Calculated properties

MACE-MPA-0 (machine-learned potential) gives Ba₂HfZrAs₄ [P4mm, No. 99] an enthalpy of formation of -0.97 eV/atom.
PBE predicts that a two-dimensional (2D) nanosheet of Pb₂SSe (uniaxial strain ε_yy = +2%, y in-plane and ⊥ shortest lattice vector) has an a-axis lattice constant of 4.293 Å, a unit cell dimension b of 4.462 Å, an average nearest-neighbor distance ⟨d_NN⟩ of 2.760 Å, a z_max − z_min of the atomic positions of 2.807 Å, a d_min(S–first shell) of 2.700 Å and a largest S–ligand distance in the first coordination shell of 3.329 Å.
LDA gives Sn₄GeSeTe₄ [R3m, No. 160] (+1.2% equibiaxial strain in (0001)) (remark: doubtful: the gap is so narrow that the bands may be crossed or inverted) a theoretical electronic band gap of 0.14 eV.
WC gives Nb₂Co₂CuAg [Pmma, No. 51] (+4.5% shear, axes [100] and [010]) a density of electronic states g(E) within roughly 0.4 eV on either side of the Fermi level of 1.289 states/eV per atom, a spin polarization ratio near the Fermi energy of -2.96 % and a max. atomic spin moment m_s of 0.523 Bohr magnetons.